Co2Ni2GeSi3 (Pm, No. 6), biaxial ε_∥ = +0.8%, (001) plane / PBE / N(E) within ~0.2 eV of E_F 0.377 states/eV per atom / strain-induced change in total energy 1.342 meV/atom / average of the two in-plane principal stresses (tension taken as positive) 2.254 GPa
PbSiCSn (P3m1) / r2SCAN (remark: doubtful) / N(E) within ~0.2 eV of E_F 0.267 states/eV per atom